DFT results

Crystal & Symmetry & Case & Theory & Remark & Result \\
\hline
clean RuAl(110) & - & F atom (bonded to Si, and to Al of the surface; one of 2 alike) of intact adsorbed SiF4, surface concentration Γ = 1.00 nm⁻² & r2SCAN ΔSCF on r2SCAN+rVV10 geometries & not checked against measurements; partly dissociated, with a bond stretched by over 18%; at best metastable, as a reacted form is lower & ΔBE(F 1s) vs. F bonded to Si in SiF4(g) (adsorbate-free surface work function Φ added) -5.00 eV; F 1s binding-energy shift excluding final-state relaxation, relative to F bound to Si in gaseous SiF4 and aligned to the vacuum level by adding the adsorbate-free work function -1.04 eV; final-state effect on the F 1s core-electron binding energy shift from F bonded to Si in gaseous SiF4, with energy scales aligned by adding the adsorbate-free surface's work function -3.96 eV \\
gas-phase dissociation Mg(NH2)(OiPr) → Mg(NH2) + OiPr & - & - & r2SCAN-D4//ωB97X-D3(BJ) & not checked against measurements & bond dissociation energy (BDE) at 0 K 3.89 eV \\
bare W(110) & - & reaction Ru(tmm)(CO)3 → Ru(tmm)(CO)2* + CO* (Ru(tmm)(CO)3 = tricarbonyl(trimethylenemethane)ruthenium) at a full inhibitor layer of butanal (bound by butanal → C4H7O* + ½ H2; 4.0 per nm²), 1.48 nm² cell, gas at 10 Pa & transition-state theory on rev-vdW-DF2//r2SCAN+rVV10 & not checked against measurements; the inhibitors move aside, over an unknown barrier; the product can fall back, so it assumes a further step that takes 1 s; with estimated vibrations & log10(net TOF / s⁻¹) at 150 °C, without competing reactions -16.1; log10(net TOF / s⁻¹) at 250 °C, without competing reactions -16.3; log10(net TOF / s⁻¹) at 350 °C, without competing reactions -16.3 \\
clean (100) surface of MgO following HBr adsorption to a coverage of 11.4 molecules/nm² & - & reaction HBr(g) → HBr(surface, split or whole), 1.41 nm² surface cell & HSE06//r2SCAN+rVV10 & not checked against measurements; a rebuilt layer, which a real surface needn't reach & mean reaction energy between zero coverage and this coverage -0.91 eV; interval-averaged reaction energy (coverage from 8.5/nm² to the current coverage) -0.22 eV \\
gas-phase reaction Ru(dmbd)(CO)2 + Si(NH2)(OSiH3)3 → RuH(NHSi(OSiH3)3)(dmbd)(CO)2 & - & second reactant: a molecular model of an amino group on oxide; surface modeled: silicon oxynitride; dmbd: 2,3-dimethylbutadiene & transition-state theory with Eckart tunneling on ωB97M-V//ωB97X-D3(BJ) & not checked against measurements & log10 of the reaction efficiency k/k_coll at 100 °C in the high-pressure limit -15.5; log10 of the reaction efficiency k/k_coll at 200 °C in the high-pressure limit -14.1; log10 of the reaction efficiency k/k_coll at 300 °C in the high-pressure limit -13.1; log10 of the reaction efficiency k/k_coll at 400 °C in the high-pressure limit -12.4 \\
one Ni atom on free-standing single-layer h-BN from which one hexagonal ring of six atoms is removed & - & - & HSE06+rVV10 on r2SCAN+rVV10 geometries & the same calculation in r2SCAN+rVV10 missed its lab check & E_sheet + E_free atom − E_sheet+atom at the most stable site 4.56 eV; ΔE at the most stable site, relative to an adatom on the defect-free sheet -4.33 eV \\
Pca2₁ ZrO2 with 3.12% Ba on cation sites, compensated by vacancies on 1.56% of O sites & - & (111) film, εxx = εyy = +2%, single SQS cell (Zr31BaO63), lowest unconstrained switching pathway found, 32 f.u. switched & r2SCAN+rVV10 & not checked against measurements & activation barrier for ferroelectric switching 32.3 meV per formula unit \\
pristine Cu(111) & - & bis(cyclopentadienyl)cobalt adsorbed on a full inhibitor layer of aniline (bound by aniline → C6H6N* + ½ H2; 5.4 per nm²), less one molecule per cell,, 1.48 nm² periodic slab, gas held at 10 Pa & transition-state theory on optB88-vdW//r2SCAN+rVV10 & not checked against measurements; with estimated vibrations & common logarithm of the fraction of sites occupied by the intact molecule at equilibrium at 250 °C, disregarding reactions -4.1 \\
O2 adsorbate on a hydroxylated α-Al2O3(0001) surface with a bridging OH coverage of 15.3 per nm² & - & associative (non-dissociative) adsorption at 0.73 nm⁻² & r2SCAN+rVV10 & - & slab deformation energy 0.00 eV; adsorbate strain energy (distortion/interaction analysis) 0.00 eV; interaction term of the adsorption energy, with adsorbate and surface in their deformed geometries -0.15 eV; dispersion component of the adsorption energy from the nonlocal correlation functional -0.09 eV; ΔZPE of adsorption 0.02 eV; largest harmonic wavenumber of the adsorbed species 1627 cm-1 \\
wurtzite AlN with 8.33% Zn and 8.33% Hf on the cation sublattice & - & (0001) film, +2% biaxial strain, one Al40Zn4Hf4N48 SQS & LDA & the same calculation in r2SCAN+rVV10 missed its lab check & thickness coupling coefficient kt² 17.6 % \\
aqueous conversion of [SiO(C3H4O3)(OH)2]²⁻ (tetrahedral, singlet, ligand bound by 1 alcohol O) to [Si(C3H4O3)(OH)4]²⁻ (trigonal bipyramidal, singlet, ligand bound by 1 alcohol O) & - & balanced by liquid water; ligand, in any protonation state: L-lactate & LC-ωPBE-D3(BJ)/SMD//B3LYP-D4 with no outer waters & not checked against measurements & standard Gibbs energy difference (products − reactants) at 25 °C 16.1 kJ mol⁻¹ \\
gaseous HfOF & - & name: fluorooxohafnium & ωB97M-V//ωB97X-D3(BJ) & not checked against measurements & ionization energy without geometry relaxation 7.87 eV; adiabatic IP 7.75 eV; vertical EA 1.89 eV; electron affinity (adiabatic) 1.91 eV; vertical detachment energy of the anion 2.00 eV \\
amorphous InGaZnO_x (In/Ga/Zn molar ratio 10/1/1) & - & pristine, quenched model 3 & HSE06 ΔSCF on r2SCAN geometries & such values missed their lab check; a learned potential made the glass & mean O 1s − In 3d core-level binding energy difference minus that of crystalline In2O3 -0.08 eV; Δ(ΔBE) vs. crystalline β-Ga2O3 (mean O 1s BE minus mean Ga 2p BE) -0.32 eV; mean O 1s − Zn 2p core-level binding energy difference minus that of crystalline ZnO -0.29 eV \\
HfSiO4 & I41/amd & point defect Cl(i) & HSE06 & this charge state isn't settled & d_min(Cl–O), q = +4 1.49 Å; d_min(Cl–O), q = +1 1.81 Å; d_min(Cl–Si), q = -1 2.23 Å \\
gaseous WOCl4(OMe2) & - & name: tetrachloro(dimethyl ether)oxotungsten & ωB97M-V//ωB97X-D3(BJ) & - & chlorine 3p content of the orbital vacated by vertical electron removal 100 %; root-mean-square radius of the orbital emptied on vertical ionisation 2.4 Å \\
the aqueous cleavage of the Hf-O bond of Hf(OH)3-OSi(OH)3 (a cluster model of a silicate of Hf) by water & - & 3 further explicit waters, in pure water, hydrolysis & ωB97M-V/C-PCM//B3LYP-D4 & this method missed its lab check; the change with temperature is unreliable; the metal has fewer neighbors than in many solids, so may react far more easily than its film; the metal may hold too few waters; ωB97M-V's barriers on metals are below measured ones; forms with a further bridge, which can be much lower, were left out & log10 of the Eyring rate constant per bond (s⁻¹) in pure water at 80 °C 3.0; log10 of the Eyring rate constant per bond (s⁻¹) in pure water at 160 °C 4.7 \\